crystal  space group  system  theory  remark  result
Al3GaP4  P-43m  W-for-Ga substitution, an ordered alloy  DD-RSH-CAM  -  most positive stable charge 1 e; minimum stable charge state -1 e
Si2CN4  Aea2  Re-for-Si substitution  DD-RSH-CAM  a charge may not be stable; the carriers may be the host's own  most positive stable charge 3 e
cubic AlSb  -  Rh-for-Al substitution  DD-RSH-CAM  -  most positive stable charge 1 e; minimum stable charge state -2 e
Al3InAs4  P-43m  Si-for-Al substitution, an ordered alloy  r2SCAN with HSE06 band edges  a further charge may be stable; this method missed its lab check  most positive stable charge 1 e; minimum stable charge state -1 e